Simulation summary

| Compound | Symmetry | System | Theory | Remark | Top optical phonon [cm⁻¹] |
|---|---|---|---|---|---|
| rhombohedral CsAcSeTe | R3m, No. 160 | - | GGA-PBEsol | without LO-TO splitting | 129 |
| BeCaSnSiP4 | I-4 | - | GGA-PBEsol | without LO-TO splitting | 478 |
| Ni5Ag3 | Cmmm | - | r²SCAN | without LO-TO splitting | 248 |
| GeSiN2O | Cm | - | GGA-PBEsol | without LO-TO splitting | 975 |
| rhombohedral Al4PAs2Sb | R3m, No. 160 | - | GGA-PBEsol | without LO-TO splitting | 431 |
| orthorhombic CaLaNiCu | Amm2, No. 38 | -3% [001] uniaxial strain | GGA-PBEsol | without LO-TO splitting | 186 |
| hexagonal BeZn2STe2 | P6_3mc, No. 186 | biaxial ε_∥ = -3%, (11-20) plane | r²SCAN | without LO-TO splitting | 608 |
| tetragonal VNbWC3 | I4mm, No. 107 | +1.5% uniaxial deformation along [100], cell otherwise fixed | GGA-PBEsol | without LO-TO splitting | 746 |
| In2PAs | I-42d | - | LDA | without LO-TO splitting | 326 |
| orthorhombic Mg4Al | Immm, No. 71 | - | HSE | without LO-TO splitting | 248 |
| hexagonal Zr5In | P-62m, No. 189 | - | GGA-PBEsol | without LO-TO splitting | 182 |
| rhombohedral FeInF6 | R-3, No. 148 | - | r²SCAN | not the ground state; without LO-TO splitting | 612 |